Computed values

Ru at the bcc-Mo Σ17 (530)[001] symmetric tilt grain boundary, preferred segregation site, areal solute density 1/0.87 nm⁻² | r²SCAN | distance from the Ru solute to the nearest Mo atom: 2.46 Å | Ru solute charge from Bader analysis: -0.90 e | ruthenium solute atomic volume from Voronoi analysis: 15.8 Å³